Simulation summary

[N12] K2ThCu2S4 (C2/m), at 6 GPa: average volume per atom = 20.1 Å³ per atom